Computed values

In2Ga3As4Bi (space group I-4m2); PET-MAD-S 1.6 (machine-learned potential); incompressibility: 55 GPa
Sc2ZrIn (space group P4/mmm), +2% biaxial strain in the (001) plane, other dimensions held; PET-OMAD-S (machine-learned potential) (remark: doubtful: it relaxed to a cell whose proportions differ from the given one's by over 8%); E_strained − E_unstrained: 7.119 meV per atom; direction-averaged in-plane stress σ_ip (positive for tension): 2.486 GPa
Hf2CN (space group P4/nmm); LAK; cell volume per atom: 12.2 Å³/atom
InGaAs2 (space group R3m); HISS; cell volume per atom: 25.1 Å³/atom